tetragonal Na₂Cs₂SeIBr in #107 was studied in r2SCAN, where its theoretical density equals 3.085 g/cm³, its ⟨d_NN⟩ equals 3.167 Å, its a-axis length equals 5.372 Å, its unit-cell parameter c equals 22.30 Å and its ⟨d⟩ from the Se site to its 6 NNs equals 3.020 Å.
rhombohedral BiSnTe₃ in #148 was studied in r2SCAN+D3(BJ), where its theoretical density equals 6.588 g/cm³, its ⟨d_NN⟩ equals 2.843 Å, its a-axis length equals 7.503 Å, its unit-cell parameter c equals 22.04 Å and its ⟨d⟩ from the Sn site to its 4 NNs equals 2.762 Å.
Within r2SCAN, Mg3TiAg4 in P4/mmm is found to have a theoretical density of 6.439 g/cm³, a ⟨d_NN⟩ of 2.830 Å, an a-axis length of 4.661 Å, a unit-cell parameter c of 6.556 Å and a ⟨d⟩ from the Ti site to its 8 NNs of 2.810 Å.
orthorhombic Sn₂ScY in #38 was studied in r2SCAN, where its theoretical density equals 5.986 g/cm³, its ⟨d_NN⟩ equals 3.012 Å, its a-axis length equals 4.218 Å, its b lattice parameter equals 4.384 Å, its unit-cell parameter c equals 11.14 Å and its ⟨d⟩ from the Sn site to its 9 NNs equals 3.113 Å.
monoclinic Al₆Ti₃Zr₂Hf in #12 was studied in r2SCAN, where its theoretical density equals 5.247 g/cm³, its ⟨d_NN⟩ equals 2.897 Å, its a-axis length equals 10.14 Å, its b lattice parameter equals 5.816 Å, its unit-cell parameter c equals 7.149 Å and its β angle of the conventional unit cell equals 90.55 degrees.
Within r2SCAN, orthorhombic WCr₃Si₈ in #21 is found to have a theoretical density of 6.472 g/cm³, a ⟨d_NN⟩ of 2.464 Å, an a-axis length of 7.704 Å, a b lattice parameter of 8.524 Å, a unit-cell parameter c of 4.411 Å and a mean separation ⟨d⟩ between chromium and its 10 closest neighbors of 2.517 Å.
Within r2SCAN, orthorhombic ordered Si₀.₅Ge₀.₅O₂ in #30 is found to have a theoretical density of 5.441 g/cm³, a ⟨d_NN⟩ of 1.779 Å, an a-axis length of 4.632 Å, a b lattice parameter of 4.193 Å, a unit-cell parameter c of 5.176 Å and a mean separation ⟨d⟩ between germanium and its 6 closest neighbors of 1.877 Å.
Within r2SCAN, Ba3Sr3Te2Se4 in C2 is found to have a theoretical density of 4.753 g/cm³, a ⟨d_NN⟩ of 3.206 Å, an a-axis length of 8.138 Å, a b lattice parameter of 14.03 Å, a unit-cell parameter c of 8.135 Å and a β angle of the conventional unit cell of 110.4 degrees.
monoclinic ordered Sr₀.₇₅Ca₁.₂₅NF in #8 was studied in r2SCAN, where its theoretical density equals 3.662 g/cm³, its ⟨d_NN⟩ equals 2.456 Å, its a-axis length equals 12.44 Å, its b lattice parameter equals 7.360 Å, its unit-cell parameter c equals 7.263 Å and its β angle of the conventional unit cell equals 125.7 degrees.
Within PBEsol, tetragonal MgLiRbS₂ in #119 is found to have a theoretical density of 2.640 g/cm³, a ⟨d_NN⟩ of 2.668 Å, an a-axis length of 4.107 Å, a unit-cell parameter c of 13.48 Å and a ⟨d⟩ from the Rb site to its 20 NNs of 3.820 Å.
Within r2SCAN, monoclinic ordered Cd₀.₇₅Hg₀.₂₅SbAs₀.₅P₀.₅ in #8 is found to have a theoretical density of 6.931 g/cm³, a ⟨d_NN⟩ of 2.754 Å, an a-axis length of 12.30 Å, a b lattice parameter of 7.699 Å, a unit-cell parameter c of 7.368 Å and a β angle of the conventional unit cell of 121.8 degrees.
Within r2SCAN, trigonal MoBaAsO₆ in #149 is found to have a theoretical density of 5.135 g/cm³, a ⟨d_NN⟩ of 1.959 Å, an a-axis length of 5.158 Å, a unit-cell parameter c of 5.673 Å and a ⟨d⟩ from the As site to its 6 NNs of 1.850 Å.
HfSnSe4 in C2/m was studied in r2SCAN+D3(BJ), where its theoretical density equals 6.522 g/cm³, its ⟨d_NN⟩ equals 2.680 Å, its a-axis length equals 13.97 Å, its b lattice parameter equals 3.777 Å, its unit-cell parameter c equals 6.649 Å and its β angle of the conventional unit cell equals 117.2 degrees.
Within HSE06, LuSc3S3O4 in Amm2 is found to have a theoretical density of 4.864 g/cm³, a ⟨d_NN⟩ of 2.156 Å, an a-axis length of 7.813 Å, a b lattice parameter of 3.564 Å, a unit-cell parameter c of 11.53 Å and a mean separation ⟨d⟩ between lutetium and its 4 closest neighbors of 2.177 Å.
cubic AgKGeCl₆ in #216 was studied in HSE06, where its theoretical density equals 3.164 g/cm³, its ⟨d_NN⟩ equals 2.542 Å, its a-axis length equals 9.682 Å and its ⟨d⟩ from the Ag site to its 12 NNs equals 3.426 Å.
Within r2SCAN, W3Ti in Pm-3n is found to have a theoretical density of 15.46 g/cm³, a ⟨d_NN⟩ of 2.599 Å, an a-axis length of 5.050 Å and a ⟨d⟩ from the Ti site to its 12 NNs of 2.823 Å.
Within r2SCAN, Sr2IrO3 in Immm is found to have a theoretical density of 7.595 g/cm³, a ⟨d_NN⟩ of 2.155 Å, an a-axis length of 3.664 Å, a b lattice parameter of 3.827 Å, a unit-cell parameter c of 12.96 Å and a ⟨d⟩ from the Sr site to its 7 NNs of 2.628 Å.
rhombohedral ordered Ga₀.₂₅Al₀.₇₅Sb₀.₂₅As₀.₇₅ in #160 was studied in r2SCAN, where its theoretical density equals 4.242 g/cm³, its ⟨d_NN⟩ equals 2.479 Å, its a-axis length equals 4.096 Å, its unit-cell parameter c equals 40.18 Å and its ⟨d⟩ from the Sb site to its 4 NNs equals 2.594 Å.
Within PBEsol, cubic Bi₃CdN in #221 is found to have a theoretical density of 10.47 g/cm³, a ⟨d_NN⟩ of 2.667 Å, an a-axis length of 4.925 Å and a ⟨d⟩ from the Bi site to its 2 NNs of 2.463 Å.
Within r2SCAN, MgSc2Ga in P4/mmm is found to have a theoretical density of 3.746 g/cm³, a ⟨d_NN⟩ of 3.007 Å and a ⟨d⟩ from the Ga site to its 12 NNs of 3.079 Å.
orthorhombic In₄PtNiCa₂ in #38 was studied in r2SCAN, where its theoretical density equals 7.475 g/cm³, its ⟨d_NN⟩ equals 2.762 Å, its a-axis length equals 7.715 Å, its b lattice parameter equals 4.364 Å, its unit-cell parameter c equals 10.47 Å and its ⟨d⟩ from the Pt site to its 9 NNs equals 2.889 Å.
Within r2SCAN, HgCd3SeTe3 in P3m1 is found to have a theoretical density of 6.159 g/cm³, a ⟨d_NN⟩ of 2.770 Å, an a-axis length of 4.566 Å, a unit-cell parameter c of 14.93 Å and a ⟨d⟩ from the Hg site to its 4 NNs of 2.828 Å.
hexagonal HfSe₂ in #186 was studied in r2SCAN+rVV10, where its theoretical density equals 7.285 g/cm³, its ⟨d_NN⟩ equals 2.669 Å, its a-axis length equals 3.753 Å, its unit-cell parameter c equals 12.58 Å and its ⟨d⟩ from the Hf site to its 6 NNs equals 2.669 Å. In experiments on HfSe2 (P-3m1), the density is 7.46 g/cm³.
orthorhombic CaS₃ in #41 was studied in HSE06, where its theoretical density equals 2.501 g/cm³, its ⟨d_NN⟩ equals 2.261 Å, its a-axis length equals 6.786 Å, its b lattice parameter equals 7.751 Å, its unit-cell parameter c equals 6.880 Å and its ⟨d⟩ from the Ca site to its 9 NNs equals 3.058 Å.